Computed values

formula	system	method	remark	average effective coordination number (ECN) of barium atoms	mean barium bond length ⟨d⟩ [Å]	mean QTAIM charge of Ba [e]	d_min(Ba–V_O) [Å]	average bond vector change in regions remote from the dopants [Å]
free-standing (001) slab of polar orthorhombic (Pca21) ZrO2 with 6 cation layers	polar axis c, 1×2 cell, with 2 × (OH⁻ added on the positive face and H⁺ added on the negative face), doped with 1 Ba for Zr and 1 O vacancy per 53 Å² cell, dopants in the middle layers	r2SCAN+rVV10	not checked against measurements	8.6	2.699	1.55	1.66	0.15